Calculated properties

* WF6 adsorbed on hydroxylated α-Al2O3(0001), with 5.1 terminal OH and 5.1 bridging OH per nm², coverage 0.73 per nm², reacted: WOF6 (with O from the surface, on Al): rev-vdW-DF2//r²SCAN+rVV10 (remark: not checked against measurements; other products may be lower) reactive adsorption energy from the gas (negative if exothermic) -1.24 eV
* NH₂ on the clean WC(0001) surface, W-terminated, coverage 1.14 per nm², reacted: split into NH (on W) and H (on W), 1 N-H bond opened: rev-vdW-DF2 (remark: the same calculation in r2SCAN+rVV10 missed its lab check; other products may be lower) reactive adsorption energy from the gas (negative if exothermic) -5.51 eV
* Pt(MeCp)Me3 adsorbed on bare GaN(10-10), coverage 1.01 per nm², reacted: split into PtC8H13 (on Ga and N) and CH3 (on Ga), 4 Pt-C bonds opened: r²SCAN+rVV10 (remark: not checked against measurements; other products may be lower) reactive adsorption energy from the gas (negative if exothermic) -2.64 eV
* MoF₆ adsorbed on the hydroxylated monoclinic HfO₂ (001) surface (7.6 bridging OH/nm²), coverage 0.95 per nm², reacted: split into MoOF5 (with O from the surface, on Hf) and F (on Hf), 1 Mo-F bond opened: ωB97M-V//r²SCAN+rVV10 (remark: not checked against measurements; other products may be lower) reactive adsorption energy from the gas (negative if exothermic) -3.29 eV
* MoCl₅ on Si(100)-(2×1) with each dimer atom capped by a single F, coverage 0.85 per nm², reacted: split into MoCl4 (on Si) and Cl (on Si), 1 Mo-Cl bond opened: ωB97M-V//r²SCAN+rVV10 (remark: not checked against measurements; other products may be lower) reactive adsorption energy from the gas (negative if exothermic) -1.12 eV
* NF₃ on clean InP(110), coverage 0.68 per nm², reacted: split into N (on In and P), 2 × F (on P) and F (on In), 3 F-N bonds opened: ωB97M-V//r²SCAN+rVV10 (remark: the same calculation in r2SCAN+rVV10 missed its lab check; other products may be lower) reactive adsorption energy from the gas (negative if exothermic) -8.67 eV
* adsorbed HBr on clean anatase-TiO₂(001), coverage 0.78 per nm², reacted: split into Br (on Ti) and H (on O), 1 Br-H bond opened: rev-vdW-DF2//r²SCAN+rVV10 (remark: not checked against measurements; the real surface's reconstruction is left out; the surface is metastable, as it has a lower form; other products may be lower) reactive adsorption energy from the gas (negative if exothermic) -2.02 eV
* GaMe3 adsorbed on GaAs(110), with one OH on each top Ga and one H on each top As, coverage 0.74 per nm², reacted: split into GaC2H7O (with OH from the surface, unbound) and CH3 (on Ga), 1 Ga-C bond opened: HSE06-D3//r²SCAN+rVV10 (remark: not checked against measurements; the surface is metastable, as it has a lower form; other products may be lower) reactive adsorption energy from the gas (negative if exothermic) -1.68 eV
* C₂H₄ on Ge(100)-(2×1) with each dimer atom capped by a single H, coverage 0.78 per nm², reacted: C2H5 (with H from the surface, on Ge): HSE06-D3//r²SCAN+rVV10 (remark: not checked against measurements; other products may be lower) reactive adsorption energy from the gas (negative if exothermic) -1.63 eV
* SiH2Cl2 adsorbed on bare TaC(100), coverage 0.78 per nm², reacted: split into SiH2Cl (on C and Ta) and Cl (on Ta), 1 Si-Cl bond opened: r²SCAN+rVV10 (remark: this method missed its lab check; other products may be lower) reactive adsorption energy from the gas (negative if exothermic) -2.04 eV
* H₂O₂ on hydroxylated wz-ZnO(0001) with 5.6 nm⁻² bridging OH, coverage 0.92 per nm², reacted: split into O2H (on Zn) and H (on O), 1 O-H bond opened: RPBE-D3//r²SCAN+rVV10 (remark: not checked against measurements; the slab has an unscreened polarization field; other products may be lower) reactive adsorption energy from the gas (negative if exothermic) -1.74 eV
* MoF6 adsorbed on bare bixbyite In2O3(111), coverage 0.56 per nm², reacted: split into MoOF5 (with O from the surface, on In) and F (on In), 1 Mo-F bond opened: RPBE-D3//r²SCAN+rVV10 (remark: not checked against measurements; other products may be lower) reactive adsorption energy from the gas (negative if exothermic) -3.09 eV
* SiMe3Cl adsorbed on hydroxylated monoclinic ZrO2(001), with 7.5 bridging OH per nm², coverage 0.93 per nm², reacted: split into SiC3H9 (on O) and Cl (on Zr), 1 Si-Cl bond opened: HSE06-D3//r²SCAN+rVV10 (remark: not checked against measurements; other products may be lower) reactive adsorption energy from the gas (negative if exothermic) -1.46 eV
* H₂O₂ on clean Cu₂O(111), coverage 0.81 per nm², reacted: split into 2 × OH (on Cu), 1 O-O bond opened: HSE06-D3//r²SCAN+rVV10 (remark: other products may be lower) reactive adsorption energy from the gas (negative if exothermic) -2.94 eV
* Zr(NEtMe)4 adsorbed on β-Si3N4(0001) with 6.0 OH and 6.0 NH per nm², coverage 0.67 per nm², reacted: ZrC12H33N4 (with H from the surface, on O): HSE06-D3//r²SCAN+rVV10 (remark: not checked against measurements; the surface is metastable, as it has a lower form; other products may be lower) reactive adsorption energy from the gas (negative if exothermic) -2.06 eV
* SiHCl₃ on clean Ti(0001), coverage 0.84 per nm², reacted: split into SiH (on Ti) and 3 × Cl (on Ti), 3 Si-Cl bonds opened: rev-vdW-DF2 (remark: the same calculation in r2SCAN+rVV10 missed its lab check; the program warned about an electronic state; other products may be lower) reactive adsorption energy from the gas (negative if exothermic) -7.39 eV
* MeOH adsorbed on bare tetragonal SrTiO3(001), SrO-ended, coverage 0.83 per nm², reacted: split into CH3O (on Sr) and H (on O), 1 O-H bond opened: r²SCAN+rVV10 (remark: not checked against measurements; the real surface's reconstruction is left out) reactive adsorption energy from the gas (negative if exothermic) -1.54 eV